| formula | system | theory | remark | result |
|---|---|---|---|---|
| pristine am-InGaZnO4 surface | surface Zn atom (bonded to 3 O, and to O of the adsorbate; 1.5 Å below the adsorbate-free surface's top heavy atom) beside intact adsorbed CO2, surface coverage 0.86 nm⁻² | r2SCAN on r2SCAN+rVV10 geometries | one small patch, and a learned potential made the glass; a bond of the surface opens | Bader charge of Zn (ground state) 1.35 e; Bader charge of Zn (with the core hole, counting its charge) 1.94 e |
| α-cristobalite SiO2(101) with 4.9 single silanols per nm² | band of the torsion of OH bonded to Si (one mode per cell) at the reacting site after the step O-H* + Si(nPr)(OMe)3 → O-Si(nPr)(OMe)2* + MeOH, 1.6 nm² cell | PBEsol | such values missed their lab check in r2SCAN+rVV10; the product may have lower forms | harmonic wavenumber 904 cm-1 |
| Si(100)-(2×1), with one OH and one H on each dimer, and every OH on the same side of the row | F atom (bonded to Si of the surface) of reacted hexafluorobutadiene (split into C4F5 (on Si) and F (on Si)), coverage 0.85 per nm² | PBEsol ΔSCF on r2SCAN+rVV10 geometries | not checked against measurements; other products may be lower | core-level F 1s binding-energy shift (relative to F bonded to C in gaseous C4F6, 1.35 Å from its heavy neighbour) -3.62 eV |
| t-hafnium(IV) oxide | sodium at the hafnium position, under the most favourable growth conditions for the dopant, Δμ_Na = -2.36 eV and Δμ_Hf = -9.07 eV relative to the elemental phases | r2SCAN with HSE06 band edges | not checked against measurements | formation energy with Fermi level at valence band top (charge -1) 5.62 eV; formation energy with Fermi level at valence band top (charge -2) 7.51 eV; formation energy with Fermi level at valence band top (charge -3) 8.56 eV; formation energy with Fermi level in mid gap -0.99 eV |